At the RPBE level, a Ga DB backed by three N atoms near the interface of SiO2 with the polar faces of GaN (0.7 Å into the GaN from interface 1, the Ga face, (0001), of GaN against SiO2, total charge 0, reaction: Ga-H → bare Ga + H on a nearby anion) (remark: one path at one site in one model; not checked against measurements) shows a forward barrier of 1.45 eV. At the HISS level, a regular O atom near the interface of amorphous Al2O3 on amorphous In3GaZn2O8 (4.2 Å into the amorphous In3GaZn2O8 from interface 2, total charge +1, reaction: O-H → H on another O, sought towards the channel's middle) (remark: one path at one site in one model; not checked against measurements) shows a forward barrier of 0.31 eV. At the HISS level, normal Zn-O bond near the interface of a-HfO2 on a-InGa3Zn2O8 (0.3 Å into the amorphous HfO2 from interface 1, total charge 0, reaction: Zn-O + H2 → Zn-H + H-O) (remark: one path at one site in one model; the bonds that change differ from those named; an end point may not be fully relaxed; may include a change elsewhere in the stack; not checked against measurements) shows a forward barrier of 0.12 eV. According to LC-ωPBE, Si dangling bond with two Si and one O back bonds near the Si(001)/Al2O3 interface (0.6 Å into the Si from interface 2, the lower (001) face of Si against Al2O3, total charge 0, reaction: Si• + H2O → Si-OH + H) (remark: one path at one site in one model; the molecule starts bonded to another atom; a route with other bond changes is lower; the released atom ends up bonded, not free; an end point may not be fully relaxed; not checked against measurements) has a forward barrier of 1.83 eV. According to HSE06, oxygen vacancy near the a-Al2O3/a-InGaZnO4 interface (0.4 Å into the amorphous Al2O3 from interface 2, total charge +2, reaction: H in the O vacancy + H on a nearby anion → the vacancy + H2) (remark: one path at one site in one model; not checked against measurements) has a forward barrier of 1.62 eV, a reverse barrier of 0.15 eV and a reaction energy (final less initial state) of 1.46 eV. At the HISS level, an O vacancy near the a-HfO2/monolayer-MoS2 interface (3.1 Å into the amorphous HfO2 from interface 1, total charge +1, reaction: H in the O vacancy → the vacancy + H on a nearby anion) (remark: one path at one site in one model; not checked against measurements) shows a forward barrier of 2.65 eV. At the RPBE level, a Si dangling bond (back-bonded to two Ge and one Si) near the HfO2/SiO2/Si0.75Ge0.25(001) interface with Si0.75Ge0.25 strained to Si (0.6 Å into the Si0.75Ge0.25 from interface 4, the lower (001) face of Si0.75Ge0.25 against SiO2, total charge 0, reaction: Si• + H2 → Si-H + H) (remark: one path at one site in one model; the released atom ends up bonded, not free; an end point may not be fully relaxed; the same calculation in HSE06 missed its lab check) shows a forward barrier of 1.08 eV. At the HISS level, a Si dangling bond (backed by three Si, a model of the Pb1 centre) near the interface of Si4O5N2 on (001)-oriented Si (1.0 Å into the Si from interface 2, total charge +1, reaction: Si-H + H on an anion → bare Si + H2) (remark: one path at one site in one model; the H2 is bound to the site; the same calculation in HSE06 missed its lab check) shows a forward barrier of 0.62 eV, a reverse barrier of 0.12 eV and a reaction energy (final less initial state) of 0.50 eV. According to LC-ωPBE, a Si dangling bond (backed by two Si and one Ge, a model of the Pb1 centre) near the interface of SiO2 on Si0.75Ge0.25(001) strained to the silicon lattice (1.0 Å into the Si0.75Ge0.25 from interface 1, total charge 0, reaction: Si• + HF → Si-F + H) (remark: one path at one site in one model; a route with other bond changes is lower; an end point may not be fully relaxed; more than one step, with one saddle converged; the path dips below its start; not checked against measurements) has a forward barrier of 2.22 eV. At the HSE06 level, a Si dangling bond (backed by two Si and one O) near the interface of HfO2/nitrided SiO2 on Si(001) (0.4 Å into the Si from interface 1, the upper (001) face of Si against SiO2, total charge 0, reaction: Si• + H2 → Si-H + H) (remark: one path at one site in one model; the released atom ends up bonded, not free; this method missed its lab check) shows a forward barrier of 0.86 eV. At the r²SCAN level, a regular O atom near the interface of amorphous SiO2 on amorphous InGaZnO4 (model 2) (2.9 Å into the amorphous SiO2 from interface 1, total charge +1, reaction: O-H → H on another O, sought towards the channel's middle) (remark: one path at one site in one model; may include a change elsewhere in the stack; more than one step, with one saddle converged; not checked against measurements) shows a forward barrier of 0.50 eV and a reverse barrier of 2.72 eV. At the HISS level, Si dangling bond with two Si and one O back bonds near the Si(001)/HfO2 interface (0.6 Å into the Si from interface 2, the lower (001) face of Si against HfO2, total charge +1, reaction: Si-H + H on an anion → bare Si + H2) (remark: one path at one site in one model; the reactants have a lower arrangement; the same calculation in HSE06 missed its lab check) shows a forward barrier of 1.77 eV and a reaction energy (final less initial state) of 1.65 eV. According to r²SCAN, a Ge3≡Ge• dangling bond near the GeO2/Ge(001) interface (1.5 Å into the Ge from interface 2, total charge +1, reaction: Ge-H + H on an anion → bare Ge + H2) (remark: one path at one site in one model; a higher saddle may be missing; the reactants have a lower arrangement; a lower spin state wasn't relaxed; not checked against measurements) has a forward barrier of 1.33 eV. According to HSE06, an N vacancy near the interface of a Si3N4 layer on the polar faces of Al0.25Ga0.75N (3.4 Å into the amorphous Si3N4 from interface 1, the metal face, (0001), of Al0.25Ga0.75N against Si3N4, total charge +2, reaction: H in the N vacancy → the vacancy + H on a nearby anion) (remark: one path at one site in one model; not checked against measurements) has a forward barrier of 1.50 eV, a reverse barrier of 1.92 eV and a reaction energy (final less initial state) of -0.41 eV. According to HSE06, a Si dangling bond (backed by two Si and one O) near the interface of SiO2 on Si(001) (1.2 Å into the Si from interface 1, total charge 0, reaction: Si-H → bare Si + H in a nearby bond) (remark: one path at one site in one model; this method missed its lab check) has a forward barrier of 2.93 eV, a reverse barrier of 0.51 eV and a reaction energy (final less initial state) of 2.42 eV. At the HSE06 level, near-interface Si dangling bond (back bonds: 2 N, 1 O) in Si2N2O on Si(001) (3.4 Å into the amorphous Si2N2O from interface 2, total charge 0, reaction: Si• + H2 → Si-H + H) (remark: one path at one site in one model; the released atom ends up bonded, not free; an end point may not be fully relaxed; not checked against measurements) shows a forward barrier of 0.79 eV.